Computed values

[PBE] monoclinic SrMgO4 (P2_1/c): reciprocal of the direction-averaged inverse hole effective mass = 2.646 m_0
[PBEsol] Y2Sc3InAl2N8 (Pm): reciprocal of the direction-averaged inverse hole effective mass = 0.490 m_0, mixing energy relative to YSc2AlN4 and YIn2AlN4 in the R3m structure = 14.87 meV atom⁻¹
[PBE+D4] rhombohedral GaS (R-3m): reciprocal of the direction-averaged inverse hole effective mass = 0.387 m_0
[r²SCAN+D3(BJ)-ATM] Ti3F6Br5Cl (C2): reciprocal of the direction-averaged inverse hole effective mass = 1.212 m_0